Within PBEsol, a neutral Te vacancy in a sheet of Cr2PdTe6 (36-atom cell) (remark: doubtful: the moment doesn't fit the electron count, so bands are partly filled on this k-mesh) is found to have a total spin moment ms of the cell of 19.74 μ_B and a largest local spin magnetic moment μ_spin of 2.768 μ_B.
PdNiCu₂(101̄0) surface in R3̄m (5.2 Å slab) was studied in WC, where its net spin moment equals 0.1 μ_B/atom.
CuZn₂Al(1 0 0) surface in I4/mmm (7.5 Å slab) was studied in r2SCAN, where its avg. NN distance rNN equals 2.593 Å, its separation of the film's two opposite outermost atomic planes equals 5.841 Å and its minimum distance between any two atoms equals 2.486 Å.
Within rMS-RPBEl, KLi₂LuSb₂ in P3̄m1 (remark: doubtful: it includes the strain energy of another functional's geometry) is found to have a formation energy of -0.7 eV per atom.
Within PET-MAD-S 1.6 (machine-learned potential), gallium replacing indium (GaIn) (site 2 of 2) in In₃AlP₂As₂ in Amm2 (1-in-12 replacement) is found to have a ΔE_sub of -0.2 eV.
Within HSE06, Ag substituting for Pd in PdCuZn2 in P4/mmm (1 in 8) is found to have a ΔE_sub of 1.6 eV.
Within HSE06, oxygen replacing nitrogen (ON) in Ti₄SnSiN₂ in P6̄m2 (1-in-8 replacement) (remark: doubtful) is found to have a ΔE_sub of -0.8 eV.
SrMg₂In₆(1 0 0) surface in Immm (8.9 Å slab) was studied in r²SCAN+SOC, where its density of electronic states g(E) within roughly 0.2 eV on either side of the Fermi level equals 0.420 states/eV per atom.
Within rMS-RPBEl, ZrHf2Se3S3 in Cm (remark: doubtful) is found to have a CBM effective mass of 0.56 m_e.
Within PBEsol, the (001) surface of Ta11Ru in Immm (6.9 Å film) is found to have a density of electronic states g(E) within roughly 0.2 eV on either side of the Fermi level of 1.212 states/eV per atom.
Within PET-OMat-S (machine-learned potential), TaNb3Pt5 in Imm2 is found to have a transverse sound velocity vt of the polycrystalline aggregate of 2.107 km/s and a Debye characteristic temperature from elastic data of 276.5 K.
Hf₄AuGeN₂(112̄0) surface in P6̄m2 (8.0 Å slab) was studied in HSEsol (remark: doubtful: it includes the strain energy of another functional's geometry), where its surface energy per unit area equals 2.0 J m⁻².